Computed values

When a neutral W vacancy (next to 1 Nb and 7 Ta) in Ta5NbW6 in Immm (24-atom cell) is calculated with hybrid DFT (HSE06), the electronic density of states near the Fermi level (within about 0.4 eV) is 0.746 states/eV per atom.

When Li4H16AsP3C4O12 in P1 is calculated with r²SCAN+D3(BJ), the average electron effective mass is 0.66 m_0.

We ran DFT (r2SCAN) on the (10-10) surface of Cs3F2Cl in P-3m1 (film thickness 3.8 Å) and found that its calculated lowest direct band-gap energy E_dir is 4.789 eV.

When Ni7Ge4 in P-6m2 is calculated with hybrid DFT (HSE06), the electronic density of states near the Fermi level (within about 0.4 eV) is 0.383 states/eV per atom.

When Lu substituting for Sr (7-fold site) in Sr4HgPb2 in R-3m (1 in 16) is calculated with DFT-PBEsol, the substitution energy E_sub is 0.9 eV.

We ran MS2 on Sb substituting for Ru in RuO2 in Pa-3 (1 in 8) and found that its electronic density of states near the Fermi level (within about 0.4 eV) is 0.529 states/eV per atom.

When the neutral V_Zn defect (site 2 of 3) in ordered Hg0.25Zn0.75S0.75Te0.25 in R3m (32-atom cell, chemical potentials of the pure elements) is calculated with PET-OMat-S (machine-learned potential), the E_form is 1.6 eV.

We ran hybrid DFT (HSE06) on the (10-10) surface of Ba2SrAu6 in P6/mmm (7.1 Å film) and found that its calculated bandgap is 0.0 eV.

When the (110) surface of Ni3PtFe2Mn4 in P4mm (film thickness 6.0 Å) is calculated with hybrid DFT (HSE06), the electronic density of states near the Fermi level (within about 0.2 eV) is 0.261 states/eV per atom, the spin polarization near EF is -5.19 % and the maximum local spin moment is 4.126 μB.

When YLaGeSe in R3m is calculated with DFT (r2SCAN), the electronic density of states near the Fermi level (within about 0.4 eV) is 0.264 states/eV per atom.

We ran PET-MAD-S 1.6+D3(BJ) (machine-learned potential) on InAl3GaBP6 in Cm (remark: doubtful: the cell and its end members may not have kept one structure) and found that its enthalpy of mixing ΔH_mix from the Cm end members GaAl4BP6 and GaIn4BP6 is 20.04 meV atom⁻¹.

When the neutral Zn_Au defect in Zn2AuRu in P4/mmm (32 atoms per supercell) is calculated with hybrid DFT (HSE06), the electronic density of states near the Fermi level (within about 0.4 eV) is 0.256 states/eV per atom.

When the (110) surface of ZnLaCa in I4mm (film thickness 12.7 Å) is calculated with DFT (r2SCAN), the surface energy σ is 0.7 J m-2.

When the (001) surface of Rh3Ti2 in I4/mmm (film thickness 7.5 Å) is calculated with DFT (LDA), the vacuum work function is 4.8 eV.

As measured, Nb (Im-3m) has a mean surface energy of 2.21 J/m² (at melting point, in vacuum, zero creep). When the (001) surface of niobium metal (Nb) in Cccm (film thickness 4.8 Å) is calculated with hybrid DFT (HSE06) (remark: doubtful: it includes the strain energy of another functional's geometry), the surface energy σ is 2.2 J m-2.

When a neutral Co-on-Ni antisite in Zr4CoNi in I422 (24-atom cell) is calculated with N12, the electronic density of states near the Fermi level (within about 0.4 eV) is 1.260 states/eV per atom.